low-density amorphous InGaZnO4 (4.75 g/cm³), Zn atom (bonded to 4 O; to 3 O without the defect; 2.33 Å from the defect) at an O vacancy holding one H (charge +1; as H on metal; the missing O was bonded to 2 Ga and 1 Zn; nearest metals Ga at 1.7 Å, Ga at 1.9 Å, Zn at 2.3 Å, Ga at 3.6 Å and In at 3.8 Å) / LAK on r2SCAN geometries (remark: such values missed their lab check; a learned potential made the glass) / ⁶⁷Zn quadrupole coupling constant (C_Q) -31.5 MHz